DFT results

tetragonal Gd2MoO2 in No. 139, uniaxial strain ε = -1% along [001] by GGA-PBEsol -> mean transverse strain 0.285 %